Calculated properties

[r²SCAN] CdPbSSe (space group I-4m2, #119) (remark: doubtful: the cell and its end members may not have kept one structure): energy of mixing from PbCdS2 and PbCdSe2 in the P4/mmm structure = 7.810 meV/atom